Relaxed structures from a DFT study of B on Al's site next to a vacancy of Al in AlN (P63mc)

They can include metastable forms, forms that only their symmetry keeps from distorting, and reference structures, such as a clean host or a free molecule. Many lattices were held, and may come from another functional. Learned potentials proposed many of the starting structures, and made any amorphous part.

A supercell with the defect (34 Al, 1 B and 36 N atoms, net moment 3 μB), relaxed in r2SCAN:
71
Lattice="-7.7678 -2.6908 -4.9789 7.7678 2.6908 -4.9789 4.6607 -8.0725 4.9789" pbc="T T T"
N -1.555 -0.903 -8.046
N 1.583 -0.894 -8.04
Al 0.015 -1.782 -7.483
N -1.56 -4.479 -5.617
N 1.58 -4.472 -5.56
N 4.649 -4.518 -5.567
N -3.109 -1.796 -5.611
N 0.032 -1.784 -5.561
N 3.24 -1.7 -5.505
N 4.635 0.688 -5.496
Al 1.56 -6.284 -4.977
Al 4.644 -6.315 -4.972
Al -3.098 -3.578 -5.003
Al 0 -3.591 -5.009
Al 3.141 -3.56 -4.976
Al -1.553 -0.911 -4.984
Al 1.586 -0.872 -4.974
B 4.599 -0.891 -4.935
Al 6.176 1.701 -4.946
N 4.641 -0.889 -3.282
N -4.644 -6.25 -3.058
N -1.557 -6.252 -3.064
N 1.549 -6.28 -3.082
N 4.652 -6.285 -3.071
N 7.782 -6.281 -3.065
N -3.114 -3.578 -3.128
N -0.024 -3.601 -3.072
N 3.108 -3.585 -3.09
N 6.206 -3.599 -3.073
N -1.574 -0.922 -3.076
N 1.551 -0.892 -3.089
N 7.777 -0.894 -2.933
Al 6.19 -1.782 -2.58
Al -3.104 -7.179 -2.484
Al -0.007 -7.162 -2.487
Al 3.095 -7.18 -2.482
Al 6.215 -7.169 -2.486
Al -4.621 -4.457 -2.453
Al 1.541 -4.476 -2.504
Al 4.648 -4.489 -2.478
Al 7.767 -4.485 -2.477
Al -1.595 -4.448 -2.471
Al -3.113 -1.837 -2.454
Al 0.001 -1.81 -2.507
Al 3.115 -1.785 -2.547
Al 9.34 -1.791 -2.504
Al 4.652 0.881 -2.541
N -1.546 -9.864 -0.577
N 3.097 -7.186 -0.579
N 6.203 -7.165 -0.59
N -0.031 -7.141 -0.58
N 1.72 -4.565 -0.636
N -2.012 -4.482 -0.571
N 4.671 -4.481 -0.577
N 7.78 -4.51 -0.578
N 10.854 -4.546 -0.579
N 3.134 -1.779 -0.635
N 0.016 -1.626 -0.64
Al 0.005 -8.96 0
Al -1.604 -6.276 0.03
Al 1.536 -6.29 0.032
Al 4.648 -6.278 0.009
Al 7.769 -6.323 0.014
Al 6.225 -3.58 -0.003
Al 3.131 -3.546 0.02
Al 1.6 -0.9 0.019
N 1.556 -6.285 1.919
N 4.651 -6.285 1.911
N 7.755 -6.27 1.908
Al 3.102 -7.202 2.499
Al 6.208 -7.179 2.502

A supercell with the defect (34 Al, 1 B and 36 N atoms, net moment 3 μB), relaxed in HSE06:
71
Lattice="-7.7678 -2.6908 -4.9789 7.7678 2.6908 -4.9789 4.6607 -8.0725 4.9789" pbc="T T T"
N -1.555 -0.905 -8.043
N 1.583 -0.894 -8.036
Al 0.015 -1.796 -7.483
N -1.562 -4.48 -5.615
N 1.582 -4.471 -5.555
N 4.649 -4.518 -5.564
N -3.11 -1.796 -5.61
N 0.033 -1.783 -5.557
N 3.247 -1.694 -5.498
N 4.634 0.68 -5.492
Al 1.561 -6.283 -4.977
Al 4.642 -6.315 -4.969
Al -3.097 -3.578 -5.002
Al -0.001 -3.592 -5.015
Al 3.142 -3.558 -4.976
Al -1.553 -0.913 -4.985
Al 1.586 -0.872 -4.974
B 4.589 -0.889 -4.933
Al 6.168 1.703 -4.94
N 4.64 -0.89 -3.289
N -1.557 -6.254 -3.063
N 1.55 -6.282 -3.081
N 4.651 -6.285 -3.068
N 7.781 -6.281 -3.063
N -4.645 -6.249 -3.053
N -3.115 -3.577 -3.128
N -0.025 -3.602 -3.07
N 3.109 -3.584 -3.088
N 6.206 -3.598 -3.07
N -1.576 -0.921 -3.074
N 1.552 -0.891 -3.088
N 7.779 -0.893 -2.959
Al 6.201 -1.775 -2.584
Al -3.106 -7.179 -2.481
Al -0.007 -7.163 -2.486
Al 3.096 -7.182 -2.48
Al 6.214 -7.169 -2.483
Al 1.542 -4.478 -2.516
Al 4.649 -4.488 -2.476
Al 7.767 -4.484 -2.475
Al -1.599 -4.45 -2.476
Al -3.115 -1.838 -2.452
Al 0.001 -1.809 -2.52
Al 3.118 -1.785 -2.548
Al 9.328 -1.784 -2.503
Al 4.652 0.878 -2.542
Al -4.621 -4.456 -2.448
N -1.547 -9.863 -0.575
N 3.096 -7.186 -0.577
N 6.202 -7.165 -0.587
N -0.032 -7.139 -0.578
N 1.73 -4.57 -0.64
N -2.02 -4.482 -0.572
N 4.669 -4.482 -0.574
N 7.781 -4.511 -0.576
N 10.854 -4.548 -0.577
N 3.132 -1.779 -0.634
N 0.016 -1.613 -0.645
Al 0.005 -8.96 0.002
Al -1.606 -6.277 0.034
Al 1.536 -6.298 0.037
Al 4.648 -6.278 0.011
Al 7.768 -6.324 0.015
Al 6.225 -3.579 -0.003
Al 3.138 -3.542 0.027
Al 1.605 -0.895 0.025
N 1.556 -6.283 1.922
N 4.651 -6.286 1.914
N 7.755 -6.271 1.909
Al 3.1 -7.202 2.501
Al 6.208 -7.179 2.503

A supercell with the defect (34 Al, 1 B and 36 N atoms, net moment 3 μB), relaxed in PBEsol:
71
Lattice="-7.7678 -2.6908 -4.9789 7.7678 2.6908 -4.9789 4.6607 -8.0725 4.9789" pbc="T T T"
N -1.556 -0.902 -8.045
N 1.587 -0.894 -8.04
Al 0.016 -1.777 -7.487
N -1.558 -4.477 -5.625
N 1.581 -4.47 -5.563
N 4.648 -4.522 -5.569
N -3.109 -1.795 -5.614
N 0.036 -1.784 -5.564
N 3.253 -1.693 -5.501
N 4.633 0.674 -5.492
Al 1.561 -6.284 -4.978
Al 4.644 -6.32 -4.973
Al -3.097 -3.576 -5.004
Al 0 -3.592 -5.009
Al 3.144 -3.557 -4.979
Al -1.554 -0.913 -4.984
Al 1.588 -0.87 -4.976
B 4.603 -0.886 -4.936
Al 6.179 1.689 -4.949
N 4.638 -0.886 -3.296
N 1.549 -6.278 -3.082
N 4.652 -6.286 -3.071
N 7.784 -6.281 -3.065
N -4.643 -6.247 -3.058
N -1.556 -6.249 -3.064
N -3.111 -3.577 -3.13
N -0.025 -3.602 -3.077
N 3.107 -3.584 -3.091
N 6.205 -3.6 -3.073
N -1.574 -0.924 -3.075
N 1.551 -0.892 -3.09
N 7.775 -0.895 -2.926
Al 3.117 -1.784 -2.55
Al 6.18 -1.783 -2.589
Al -3.103 -7.177 -2.487
Al -0.007 -7.162 -2.488
Al 3.094 -7.18 -2.483
Al 6.216 -7.168 -2.489
Al -4.617 -4.456 -2.452
Al 1.539 -4.474 -2.495
Al 4.646 -4.49 -2.479
Al 7.767 -4.485 -2.479
Al -1.595 -4.446 -2.455
Al -3.113 -1.838 -2.451
Al 0.002 -1.813 -2.498
Al 9.345 -1.793 -2.508
Al 4.651 0.88 -2.544
N -1.545 -9.866 -0.576
N 3.095 -7.186 -0.578
N 6.203 -7.164 -0.592
N -0.034 -7.139 -0.58
N 1.703 -4.554 -0.628
N 10.854 -4.553 -0.579
N -2.021 -4.476 -0.564
N 4.67 -4.481 -0.577
N 7.781 -4.511 -0.578
N 3.137 -1.777 -0.639
N 0.018 -1.646 -0.632
Al 0.006 -8.958 -0.001
Al -1.606 -6.265 0.024
Al 1.533 -6.283 0.028
Al 4.647 -6.277 0.008
Al 7.772 -6.324 0.012
Al 6.226 -3.577 -0.003
Al 3.125 -3.546 0.016
Al 1.597 -0.906 0.015
N 1.557 -6.286 1.92
N 4.651 -6.285 1.911
N 7.754 -6.269 1.907
Al 3.103 -7.205 2.497
Al 6.207 -7.18 2.501

A supercell with the defect (34 Al, 1 B and 36 N atoms, net moment 3 μB), relaxed in RPBE:
71
Lattice="-7.7678 -2.6908 -4.9789 7.7678 2.6908 -4.9789 4.6607 -8.0725 4.9789" pbc="T T T"
N -1.555 -0.902 -8.045
N 1.587 -0.895 -8.04
Al 0.016 -1.78 -7.491
N -1.556 -4.477 -5.628
N 1.58 -4.469 -5.566
N 4.649 -4.519 -5.567
N -3.108 -1.794 -5.612
N 0.036 -1.786 -5.567
N 3.252 -1.695 -5.501
N 4.635 0.678 -5.493
Al 1.561 -6.282 -4.978
Al 4.644 -6.318 -4.973
Al -3.096 -3.577 -5.005
Al 0 -3.591 -5.007
Al 3.142 -3.557 -4.979
Al -1.553 -0.912 -4.984
Al 1.588 -0.872 -4.976
B 4.606 -0.886 -4.935
Al 6.181 1.688 -4.949
N 4.64 -0.886 -3.291
N 1.55 -6.276 -3.08
N 4.652 -6.286 -3.07
N 7.785 -6.281 -3.064
N -4.644 -6.247 -3.058
N -1.556 -6.248 -3.064
N -3.11 -3.578 -3.13
N -0.025 -3.602 -3.076
N 3.105 -3.585 -3.089
N 6.206 -3.6 -3.073
N -1.572 -0.924 -3.074
N 1.549 -0.894 -3.088
N 7.775 -0.895 -2.956
Al 6.184 -1.782 -2.591
Al -3.103 -7.176 -2.487
Al -0.007 -7.161 -2.488
Al 3.094 -7.179 -2.482
Al 6.216 -7.169 -2.489
Al -4.616 -4.457 -2.452
Al 1.536 -4.473 -2.491
Al 4.646 -4.49 -2.479
Al 7.767 -4.485 -2.478
Al -1.592 -4.445 -2.458
Al -3.112 -1.838 -2.451
Al 0.002 -1.816 -2.496
Al 3.117 -1.784 -2.549
Al 9.342 -1.792 -2.512
Al 4.651 0.88 -2.542
N -1.546 -9.868 -0.575
N 3.094 -7.183 -0.577
N 6.203 -7.164 -0.59
N -0.033 -7.14 -0.58
N 10.855 -4.553 -0.578
N -2 -4.469 -0.562
N 1.682 -4.542 -0.619
N 4.667 -4.48 -0.576
N 7.78 -4.511 -0.577
N 3.137 -1.777 -0.639
N 0.019 -1.667 -0.624
Al 0.006 -8.959 -0.001
Al -1.602 -6.266 0.025
Al 1.531 -6.28 0.029
Al 4.647 -6.276 0.008
Al 7.772 -6.324 0.012
Al 6.224 -3.576 -0.004
Al 3.12 -3.546 0.016
Al 1.596 -0.909 0.015
N 1.557 -6.286 1.92
N 4.651 -6.285 1.912
N 7.754 -6.269 1.908
Al 3.103 -7.204 2.498
Al 6.207 -7.18 2.502
